First-principles data

When orthorhombic K5RbAu4BrCl (Imm2, No. 44) is calculated with r²SCAN+D4 (remark: doubtful: it includes the strain energy of another functional's geometry), the ΔE_mix vs. I4/mmm Rb6Au4BrCl and I4/mmm K6Au4BrCl is 1.663 meV per atom.
When K4Rb2Au4BrCl (I-4m2) is calculated with PBEsol+D3, the ΔE_mix vs. I4/mmm Rb6Au4BrCl and I4/mmm K6Au4BrCl is 1.181 meV per atom.